[r2SCAN meta-GGA] TlCdFBr₂ (P2₁/m) (remark: doubtful): hole effective mass mh* harmonically averaged over directions = 1.343 m₀
[HSEsol] Rb₄Li₂BiSb (Amm2) (remark: doubtful): hole effective mass mh* harmonically averaged over directions = 2.579 m₀
[GGA-PBEsol] Ba₂CuAgO₈ (P1) (remark: doubtful: it relaxed to a cell whose proportions differ from the given one's by over 8%): hole effective mass mh* harmonically averaged over directions = 2.671 m₀, G_VRH = 16.55 GPa, VRH Young's modulus = 44.58 GPa, maximum phonon frequency at Γ (simulation cell) = 1197 cm⁻¹, excess enthalpy over a mechanical mixture of P1̄ BaCuO₄ and P1̄ BaAgO₄ = 4.255 meV per atom, isotropic Poisson ratio (VRH) = 0.347
[r2SCAN meta-GGA] SnHfSi₂O₈ (Cmm2): hole effective mass mh* harmonically averaged over directions = 1.844 m₀
[r2SCAN meta-GGA] ScAuS2 (R3m): hole effective mass mh* harmonically averaged over directions = 0.437 m₀, energy relative to the R3̄m phase = 140.0 meV per atom
[GGA-PBEsol] CdZn₃O₄ (Amm2) (remark: doubtful: the gap is so narrow that the bands may be inverted): hole effective mass mh* harmonically averaged over directions = 0.200 m₀
[TASK] SnGe₂SiS₈ (P4̄) (remark: doubtful): hole effective mass mh* harmonically averaged over directions = 1.614 m₀
[DFT-LDA] NbRuAs (F-43m) (remark: doubtful: the gap is so narrow that the bands may be inverted): hole effective mass mh* harmonically averaged over directions = 0.606 m₀
[GGA-PBEsol] KZnHgGaSe₄ (I4̄) (remark: doubtful): hole effective mass mh* harmonically averaged over directions = 0.279 m₀
[M11-L] Na3SbS4 (P-43m) (remark: doubtful): hole effective mass mh* harmonically averaged over directions = 2.853 m₀
[r2SCAN meta-GGA] Al₈PAs₃Sb₄ (R3m): hole effective mass mh* harmonically averaged over directions = 0.306 m₀
[r2SCAN meta-GGA] Ag4C2S5O (P1) (remark: doubtful): hole effective mass mh* harmonically averaged over directions = 1.139 m₀